Simulation summary

r2SCAN predicts that monoclinic intermetallic La$_2$IrZn$_3$ (Cm, no. 8) has a real relative permittivity (n² − k²) at 633 nm of -5.3 and an imaginary dielectric function ε$_2$(633 nm) of 18.